First-principles data

Compound & Space group & Case & Functional & Remark & Result \\
\hline
RbAlSbH & R3m, rhombohedral & - & HSE06 & - & theoretical electronic band gap 2.46 eV \\
Ta3Sn & Pm-3n, cubic & - & vdW-DF3-opt1 & - & average DOS within approximately ±0.2 eV of the Fermi level 1.240 states/eV per atom \\
PtPdSe4 & P2_1/c, monoclinic & (001) plane strained biaxially by +4.5% & M06-2X & doubtful & theoretical electronic band gap 2.35 eV \\
L12 Fe3Ga & Pm-3m, cubic & [001]–[110] shear strain: +4.5% & r2SCAN+SOC & - & net spin moment 1.82 Bohr magnetons per atom \\
B2 NiAl & Pm-3m & +2% uniaxial strain along [110], other dimensions held & r²SCAN & - & average nearest-neighbor distance 2.479 Å; shortest Al–X distance (X in the first shell) 2.479 Å; longest Al–X distance (X = first-shell neighbor) 2.512 Å \\
W3MoS3Se5 & P3m1, trigonal & (0001) plane strained biaxially by -2% & MS2 & - & theoretical electronic band gap 0.81 eV \\
Ta3NbW2Cu2 & Pmm2, orthorhombic & - & vdW-DF-cx & - & average DOS within approximately ±0.2 eV of the Fermi level 0.865 states/eV per atom \\
Y2NiZn & P4/mmm & - & MACE-MPA-0 (machine-learned potential) & - & bulk modulus 67 GPa \\
ScGeS & P4/nmm, tetragonal & - & r²SCAN & - & phonon-induced electrical resistivity parallel to the basal plane at 300 K 15.43 uOhm cm; e-ph resistivity at 300 K (I ∥ c) 288.6 uOhm cm; EPC constant λ 0.670; electron MFP at 300 K 6.663 nm \\
Ca2ZnC3N6 & C2/m & at 16 GPa & HSE06 & - & cell volume per atom 11.1 Å³/atom \\
CaCu2O3 & Cmmm, orthorhombic & - & HSE06 & - & average DOS within approximately ±0.2 eV of the Fermi level 0.236 states/eV per atom; Voigt–Reuss–Hill shear modulus 49.29 GPa; polycrystalline Young's modulus (Hill) 129.4 GPa; isotropic Poisson ratio (VRH) 0.313; polycrystalline longitudinal sound velocity 6.038 km/s; polycrystalline shear wave velocity 3.151 km/s \\
Zn4SSeTe2 & R3m & - & PBEsol & - & cell volume per atom 24.3 Å³/atom \\
MgZnSeTe & Cc, monoclinic & - & mTASK & - & theoretical electronic band gap 3.84 eV \\
In2B2AsBi3 & C2, monoclinic & - & AM05 & doubtful: it includes the strain energy of another functional's geometry & formation energy per atom 0.41 eV per atom \\
WAl5 & R32, rhombohedral & +3.6% uniaxial deformation along [1-100] & LDA (VWN) & - & average DOS within approximately ±0.2 eV of the Fermi level 0.254 states/eV per atom \\
Au4CuIn & C2/m, monoclinic & - & PBEsol & without LO-TO splitting & highest-frequency Γ mode without LO–TO splitting 172 cm^-1 \\